With HISS+SOC, we obtain for In2Al5As5Bi2 (space group R3m, #160) (remark: doubtful: the gap is so narrow that the bands may be crossed or inverted) a calculated E_gap of 0.12 eV.
With r²SCAN, we obtain for CdSnSiO5 (space group C2/c) (at 4 GPa) a calculated E_gap of 3.26 eV.
Measurements on SnO2 (P42/mnm) find a band gap of 3.6 eV (bulk). With DSH, we obtain for cassiterite (tin dioxide) a calculated E_gap of 4.10 eV.
With r2SCAN+D4, we obtain for CsCaCO3F (space group P-6m2, #187) a calculated E_gap of 5.04 eV.
Calculations on Cd4BiTeSBr (space group I-4m2) (on the lattice of Ca4BiTeSBr) with rev-vdW-DF2 yield a calculated E_gap of 0.00 eV.
With LDA, we obtain for ReMoB2 (space group Amm2) (on the lattice of ReCrB2) a calculated E_gap of 0.00 eV.
With r2SCAN+SOC, we obtain for Ga4N2PAs (space group R3m, #160) a calculated E_gap of 0.00 eV.
With AM05, we obtain for Mg2BiN3 (space group Cmc21) a calculated E_gap of 0.60 eV.
Calculations on the silver aluminum boride AgAlB4 (space group Immm, #71) with HSE yield a calculated E_gap of 0.00 eV.
With HSE12, we obtain for Lu2NSeF (space group C2/m) a calculated E_gap of 3.15 eV.
With HSE, we obtain for InGaAl2Sb2As2 (space group Cm, #8) ([010] axis strained uniaxially by +2.4%) a calculated E_gap of 0.95 eV.
Calculations on the beryllium cadmium oxide BeCdO2 (space group I-42d, #122) with PBEsol+D3(BJ)-ATM yield a calculated E_gap of 1.48 eV.
With HSE, we obtain for the potassium lanthanum fluoride KLa2F7 (space group Cmmm, #65) a calculated E_gap of 7.98 eV.
In the lab, Si0.5Ge0.5 (alloy, amorphous) shows an optical gap of 1.45 eV (film, hydrogenated a-Si,Ge:H, about 50 at.% Ge, glow discharge, Tauc plot). Calculations on zinc-blende SiGe (space group F-43m) (+2.4% biaxial strain in the (110) plane, other dimensions held) with MS2 yield a calculated E_gap of 0.87 eV.
Calculations on rhombohedral lanthanum ferrite (biaxial ε∥ = -2.4%, (0001) plane) with BEEF-vdW yield a calculated E_gap of 0.00 eV.
With vdW-DF3-opt2, we obtain for Rb6OTe2 (space group P-3m1, #164) (fixed Cs6OTe2 cell) a calculated E_gap of 1.09 eV.